Simulation summary

DFT-PBEsol run on W (Im-3m), Ru on W's site at the 1/2⟨111⟩ edge dislocation, Burgers vector 1/2⟨111⟩, line along ⟨112⟩, glide plane (110), one defect per 7.7 Å of line finished: distance from the dislocation core center to the most stable site = 0.7 Å
DFT-r2SCAN run on C (#227), C vacancy in the core of the 30° partial dislocation of Shockley type, Burgers vector 1/6⟨112⟩, line along ⟨110⟩, glide plane (111), core structure: glide set, with its core atoms paired along the line, one defect per 10.1 Å of line finished: distance from the dislocation core center to the most stable site, q = -1 = 0.9 Å, excess Voronoi cell volume in the defect-free core at its preferred segregation site (charge state -1) = 5.1 %
DFT-PBEsol run on Ir (Fm-3m), interstitial H at the 1/2⟨110⟩ 60° dislocation, Burgers vector 1/2⟨110⟩, line along ⟨110⟩, glide plane (111), one defect per 8.1 Å of line finished: distance from the dislocation core center to the most stable site = 2.7 Å
RPBE run on Co (#194), interstitial cobalt at the basal-plane ⟨a⟩-type edge dislocation, slip vector 1/3⟨11-20⟩, slip plane (0001), line sense along ⟨1-100⟩, linear defect density 1 per 8.7 Å finished: distance from the dislocation core center to the most stable site = 1.7 Å, excess Voronoi volume of the lowest-energy site, evaluated in the undecorated dislocation core = 3.9 %